[DFT-r2SCAN] kesterite ZnAg2GeS4 [No. 82], in the unit cell of Ag2ZnSiS4: wavenumber of the lowest-lying optical phonon at the Brillouin zone centre (negative if imaginary) = 21.27 cm-1, average electronic part of the relative permittivity = 6.517, long-wavelength index of refraction (isotropic average) = 2.553